Computed values

[PET-OMat-S (machine-learned potential)] Mn-Fe-Pb compound MnFe₃Pb₄ [R3, no. 146]: lowest optical phonon frequency at Γ (imaginary shown as negative) = 16.36 cm⁻¹